Simulation summary

CdSb2S4 [R-3m] by r2SCAN+D3(BJ) → harmonic mean of the directional hole effective masses 1.169 m0
BeCdHgTe3 (beryllium cadmium mercury telluride) [P3m1] by SCAN (remark: doubtful: it includes the strain energy of another functional's geometry) → ΔEf -0.29 eV atom⁻¹
Cs2TlAlCl6 (cesium thallium aluminum chloride) [Fm-3m] by r²SCAN → ΔEf -1.91 eV atom⁻¹
GdMn2Si2 (gadolinium manganese silicide) [I4/mmm], (001) biaxial strain, ε = -0.8% by PBEsol → net magnetization 2.06 μB/atom [expt.: unstrained GdMn2Si2 (ThCr2Si2 type, I4/mmm): saturation moment per atom 0.874 μB (powder, 4.2 K, at 20 kOe, Faraday method)]
BaAl2O4 [P6322] by mBJ (remark: doubtful) → harmonic mean of the directional hole effective masses 3.785 m0
ordered Hf0.75Ti0.25O2 [Pmmm], pressurized to 4.5 GPa by r²SCAN → length of lattice vector a 3.513 Å, b-axis lattice constant 4.955 Å, lattice parameter c 6.988 Å, ρ 9.710 g/cm^3, average distance from each atom to its closest neighbor 2.121 Å, minimum first-shell distance around Ti 2.093 Å
Pt2FeNi intermetallic [Imm2] by SevenNet-0 (machine-learned potential) → lowest ω_opt(Γ) (< 0 if imaginary) -52.02 cm-1
ordered Sn0.25Si0.75 [Pmmn] by HSE06 → calculated VBM–CBM gap 0.85 eV